CsKNaSb [P-3m1]; r²SCAN+rVV10; conduction-band density-of-states effective mass: 0.19 m_0; effective density of states in the conduction band at room temperature: 2e+18 cm^-3; splitting between the lowest and second-lowest conduction bands: 1.69 eV; hole effective mass m_p*: 2.6 m_0; hole DOS mass m_dh: 4.2 m_0; effective density of states for holes at room temperature: 2.1e+20 cm^-3
CaLa7Sc8O24 [Pm]; r2SCAN; enthalpy of formation: -3.73 eV/atom
Na6TiBr8 [R-3m]; r²SCAN+U+rVV10; average partial charge on sodium by Bader partitioning: 0.87 e; average partial charge on titanium by Bader partitioning: 1.46 e; average partial charge on bromine by Bader partitioning: -0.84 e
orthorhombic LaTiO3 [Pnma]; r²SCAN+U; occupation n_2p per O atom: 4.9; occupied O 2p band center relative to the valence band maximum: -4.86 eV
tetragonal Ra2CuSi2O7 [P-42_1m, No. 113]; r2SCAN; minimum Si–O interatomic distance: 1.60 Å; minimum Cu–O interatomic distance: 1.96 Å; minimum Ra–O interatomic distance: 2.69 Å
triclinic Rb2B4O7 [P-1, No. 2]; r2SCAN; electronic band gap at the r2SCAN level without SOC: 5.28 eV
tetragonal BaSm2Sc2O7 [P4_2/mnm, No. 136]; r2SCAN; occupation n_2p per O atom: 5.0; occupied O 2p band center relative to the valence band maximum: -1.53 eV
triclinic CuPdO3 [P-1, No. 2]; r2SCAN; calculated band gap: 0.60 eV
orthorhombic Hf4MnRu3 [Pmmm, No. 47]; r2SCAN; Hf 5d partial density of states at the Fermi level per eV per Hf atom: 0.17; Mn 3d partial density of states at the Fermi level per eV per Mn atom: 0.76; Ru 4d partial density of states at the Fermi level per eV per Ru atom: 0.15
cubic Ca6Sn2NSe [Fm-3m, No. 225]; r²SCAN+rVV10; bulk modulus B: 48 GPa
C10H20CdN10O10 [P-1]; HSE06; calculated direct gap E_g^dir: 4.46 eV; calculated band gap including spin-orbit coupling: 4.42 eV
tetragonal EuAgMo2O8 [I-4, No. 82]; r2SCAN; magnetic moment: 0.50 μB per atom
LaGaTeO6 [P-31c]; r2SCAN; CBM effective mass: 0.62 m_0
orthorhombic Ti2Zn3In3 [Pmmm, No. 47]; r2SCAN; density of states at the Fermi level: 0.34 per eV per atom
hexagonal Sc2Pd [P-62m, No. 189]; r2SCAN; occupation n_3d per Sc atom: 1.8; occupied Sc 3d band center relative to the Fermi level: -1.51 eV; occupation n_4d per Pd atom: 9.2; occupied Pd 4d band center relative to the Fermi level: -3.69 eV
orthorhombic La2NiRh2 [Immm, No. 71]; r2SCAN; bulk modulus B: 100 GPa
tetragonal FeIr6Zn [P4/mmm, No. 123]; r²SCAN + SOC; MCA constant: 4.46 MJ/m³; magnetic anisotropy energy (MAE): 3.1 meV per magnetic atom
monoclinic AuAlTe2 [Cc, No. 9]; r²SCAN+rVV10; minimum Au–Al interatomic distance: 2.57 Å; minimum Al–Te interatomic distance: 2.62 Å; minimum Au–Te interatomic distance: 2.71 Å
Mn3FeGe2 [Ibam]; r2SCAN (remark: metallic, and in good metals electrons carry most of the heat); B/G: 3.13; longitudinal wave velocity: 4.39 km/s; S-wave velocity V_S: 2.08 km/s; average sound velocity: 2.34 km/s; T_D: 285 K; minimal lattice thermal conductivity (k_min): 0.80 W m-1 K-1
rhombohedral ZnFe2O4 [R3m, No. 160]; r²SCAN+U; magnetisation μ_0M: 0.78 T [measured: ZnFe2O4 (spinel, Fd-3m): saturation magnetisation = 0.276 T (film, nanostructure, sputtered, annealed 300 C in air, nanocrystalline, cation-disordered, field in plane)]
CsAmI6 [R-3m]; r²SCAN+rVV10; DOS at the Fermi level (SOC included): 0.67 per eV per atom
cubic V6FeNi [Pm-3, No. 200]; r2SCAN; elastic constant C11: 396 GPa; elastic constant C12: 100 GPa; elastic constant C44: 87.0 GPa
tetragonal Ti2RhPd [P4/mmm, No. 123]; r2SCAN; interband ε_2 at 0.5 eV: 93; interband ε_2 at 0.75 eV: 60; interband ε_2 at 1 eV: 48; interband ε_2 at 1.25 eV: 38; interband ε_2 at 1.5 eV: 26; interband ε_2 at 2 eV: 16
hexagonal Pr2Zn6Ge3 [P-62m, No. 189]; r2SCAN; CIE 1976 lightness: 83; CIELAB a*: -2; yellowness (b*): 0.00; C* (CIELAB color): 2